- Sn₂Si₄GeC (space group Cmm2, No. 35): r2SCAN average volume per atom 21 Å³/atom